Calculated properties

crystal & space group & method & result \\
\hline
C$_{22}$H$_{13}$F & P2$_{1}$ & r²SCAN+rVV10 & per-atom electron population of the occupied C(2p) states 2.8; VBM-referenced center of mass of the occupied C 2p partial DOS -5.03 eV; per-atom electron population of the occupied H(1s) states 0.7; VBM-referenced center of mass of the occupied H 1s partial DOS -6.08 eV; per-atom electron population of the occupied F(2p) states 5.2; VBM-referenced center of mass of the occupied F 2p partial DOS -6.44 eV \\
Au-Pt-In compound Au$_{2}$PtIn & P4/mmm & r²SCAN & bulk modulus B$_{0}$ 160 GPa \\
barium vanadium fluoride BaVF$_{6}$ & P$\bar{1}$ & r²SCAN+U & magnetic moment on the vanadium atom 0.77 μB \\
Na2ZnSiTe4 & I-42m & r²SCAN+rVV10 & density of states effective mass for electrons 0.28 mₑ; CB effective density of states at 300 K 3.7e+18 cm⁻³; spacing of the two lowest CBs 2.40 eV; effective mass of a hole (m*$_{h}$) 0.57 mₑ; m$_{dh}$* 1.7 mₑ; effective density of states in the valence band at 300 K 5.6e+19 cm⁻³ \\
Sc-Hf-Co compound Sc$_{2}$HfCo$_{2}$ & Cmmm & r²SCAN & enthalpy of formation -0.2 eV/atom \\
Ca-Mn-Al compound CaMnAl$_{9}$ & P6$_{3}$/mmc & r²SCAN & shear modulus 19.1 GPa; Young's modulus of elasticity 52.7 GPa; Poisson's ratio 0.38; mass density 2.86 g/cm³; K 73.8 GPa; universal elastic anisotropy (A$_{U}$) 6.5 \\
MoMn2B4 & Immm & r²SCAN & bare intraband plasma frequency ħω_p 4.61 eV; unscreened plasma energy (minimum over polarisation directions) 4.20 eV; solar energy absorption of an opaque layer 43 %; luminous transmittance T$_{lum}$ for a 10 nm thin film 21 %; width of the hyperbolic region 0.00 eV; mean ε2 over 800–2500 nm (interband only, no Drude term) 33 \\
ScInSn2 & P4/mmm & r²SCAN & width of the hyperbolic region 0.00 eV; mean ε2 over 800–2500 nm (interband only, no Drude term) 50 \\
Zr-Ti-Rh compound ZrTi$_{2}$Rh$_{3}$ & P4/mmm & r²SCAN & mean Bader charge on zirconium atoms 1.36 e; mean Bader charge on titanium atoms 1.49 e; mean Bader charge on rhodium atoms -1.45 e \\
beta-Cu$_{2}$As$_{2}$O$_{7}$ & - & r²SCAN+U & enthalpy of formation -1.2 eV/atom \\
CmFeAsO & P4/nmm & HSE & calculated lowest direct bandgap 1.09 eV; bandgap calculated with spin–orbit coupling (SOC) 1.05 eV \\
calcium palladium silicide Ca$_{2}$Pd$_{2}$Si & Fdd2 & r²SCAN & Drude plasma energy ħΩ_p 2.01 eV; square root of the mean-square Fermi velocity 3.48 ×10⁵ m/s; electrical resistivity times electron MFP 47.7 ×10⁻¹⁶ Ω m²; minimum unscreened plasma frequency 1.22 eV; largest principal plasma frequency 2.52 eV; ρ × λ (best axis) 33.4 ×10⁻¹⁶ Ω m² \\
AgZr$_{2}$TeO$_{8}$ & C2/m & r²SCAN & largest sphere-integrated spin magnetic moment 0.44 μB \\
SrMgAu4Al2 & R-3m & r²SCAN & D(E$_{F}$) with spin-orbit interaction 0.32 per eV per atom \\
Nb-Mo compound Nb$_{9}$Mo$_{7}$ & Pm$\bar{3}$m & r²SCAN & ⟨V$_{Bader}$⟩(Nb) 15.5 Å³; ⟨V$_{Bader}$⟩(Mo) 18.5 Å³ \\
Ca-Y-Ga-Al compound CaYGa$_{2}$Al$_{2}$ & P$\bar{3}$m1 & r²SCAN & interband contribution to ε$_{2}$ at 0.5 eV 20; interband contribution to ε$_{2}$ at 0.75 eV 32; interband contribution to ε$_{2}$ at 1 eV 20; interband contribution to ε$_{2}$ at 1.25 eV 22; interband contribution to ε$_{2}$ at 1.5 eV 22; interband contribution to ε$_{2}$ at 2 eV 16 \\
Ca-In-Al compound Ca$_{3}$In$_{4}$Al$_{2}$ & C2/m & r²SCAN & V/N 26 Å³/atom \\
Ir4Ge5 & P-4c2 & r²SCAN & d$_{NN}$(Ir–Ge) 2.40 Å \\
Sr(OH)I & C2/m & r²SCAN & V/N 24 Å³/atom \\
Y-Pt-Au compound Y$_{4}$PtAu$_{3}$ & Pmm2 & r²SCAN & d$_{NN}$(Y–Pt) 2.88 Å; d$_{NN}$(Y–Au) 2.96 Å \\
strontium zinc germanide Sr$_{2}$Zn$_{2}$Ge & C2/m & r²SCAN & DOS at the Fermi level 0.37 per eV per atom \\
SrAgAl2Si & Imm2 & r²SCAN & enthalpy of formation -0.3 eV/atom \\
La$_{2}$O$_{2}$(CN$_{2}$) & P$\bar{3}$m1 & r²SCAN & per-atom electron population of the occupied O(2p) states 4.7; VBM-referenced center of mass of the occupied O 2p partial DOS -1.65 eV; per-atom electron population of the occupied N(2p) states 3.9; VBM-referenced center of mass of the occupied N 2p partial DOS -2.58 eV \\
Ta2MoIr & P4/mmm & r²SCAN & L* (CIELAB colour) 84; a* (CIELAB colour) 0.00; CIELAB b* 5; metric chroma C*$_{ab}$ 5 \\